First-principles data

Compound & Symmetry & System & Theory & Result \\
\hline
delafossite CuAlO2 & R-3m & -3% biaxial strain in the (11-20) plane, other dimensions held & rigid-ion Morse (force field) & E$_{strain}$ 36.86 meV/atom; average in-plane stress (σ$_{xx}$ + σ$_{yy}$)/2 (tensile > 0) -21.90 GPa \\
ScNbO$_{4}$ (scandium niobium oxide) & C2/m & +0.8% (001) biaxial strain & MACE-MPA-0 (machine-learned potential) & E$_{strain}$ 1.690 meV/atom; average in-plane stress (σ$_{xx}$ + σ$_{yy}$)/2 (tensile > 0) 2.340 GPa \\
InAsS & P2$_{1}$/m & +0.8% [100] uniaxial strain & r²SCAN+SOC & E$_{strain}$ -0.185 meV/atom; uniaxial stress (+ tensile, − compressive) -0.056 GPa \\
SbNbO$_{4}$ & Cmc2$_{1}$ & -1.6% (001) biaxial strain & SG4 & E$_{strain}$ 5.184 meV/atom; average in-plane stress (σ$_{xx}$ + σ$_{yy}$)/2 (tensile > 0) -3.629 GPa \\
KAg$_{2}$SbSe$_{4}$ & I$\bar{4}$2m & +0.5% (100) biaxial strain & r2SCAN meta-GGA & E$_{strain}$ 0.039 meV/atom; average in-plane stress (σ$_{xx}$ + σ$_{yy}$)/2 (tensile > 0) 0.099 GPa \\
Ga4AlP3As2 & R3m & -1.5% biaxial strain in the (10-10) plane & GFN1-xTB (tight binding) & E$_{strain}$ 4.101 meV/atom; average in-plane stress (σ$_{xx}$ + σ$_{yy}$)/2 (tensile > 0) -1.979 GPa \\
SnSi$_{3}$ (tin silicide) & Pmma & -3% strain along [001], no Poisson relaxation & GFN1-xTB (tight binding) & E$_{strain}$ 7.590 meV/atom; uniaxial stress (+ tensile, − compressive) -3.435 GPa \\
Rb$_{5}$AuI$_{4}$ (rubidium gold iodide) & I4/mmm & +1.5% (001) biaxial strain & r2SCAN meta-GGA & E$_{strain}$ 1.932 meV/atom; average in-plane stress (σ$_{xx}$ + σ$_{yy}$)/2 (tensile > 0) 0.401 GPa \\
Ga$_{3}$AlSb$_{4}$ (gallium aluminum antimonide) & Amm2 & +2.4% [001] uniaxial strain & DFT (PBEsol) & E$_{strain}$ 3.001 meV/atom; uniaxial stress (+ tensile, − compressive) 1.422 GPa \\
Pb2Sn2S3Se & R-3m & -3% uniaxial strain along [0001] & DFT (PBEsol) & E$_{strain}$ 3.636 meV/atom; uniaxial stress (+ tensile, − compressive) -1.491 GPa \\
K$_{2}$Li$_{4}$BiSb (potassium lithium bismuth antimonide) & Pmm2 & -1.5% [001] uniaxial strain & DFT (PBEsol) & E$_{strain}$ 0.224 meV/atom; uniaxial stress (+ tensile, − compressive) -0.177 GPa \\
GaAl3BP5 & R3m & +2% biaxial strain in the (0001) plane, other dimensions held & r²SCAN+rVV10 & E$_{strain}$ 10.33 meV/atom; average in-plane stress (σ$_{xx}$ + σ$_{yy}$)/2 (tensile > 0) 4.258 GPa \\